Calculated properties

## Hg₂CdS₃ (mercury cadmium sulfide) [No. 36]
r²SCAN+rVV10 results
magnetic moment: 0.00 μB per atom

## LiNbO₂ (lithium niobium oxide) [No. 194]
r²SCAN+rVV10 results
magnetic moment: 0.00 μB per atom